DFT results

With HSEsol, we obtain for the (110) surface of VPt8 [I4/mmm] (5.9 Å film) a computed band gap Eg of 0.0 eV.
Calculations on the ordered In0.6Al0.4P0.6Sb0.4(11-20) surface [R3m, #160] (8.4 Å thin film) with GGA-PBEsol yield an EA of 4.1 eV.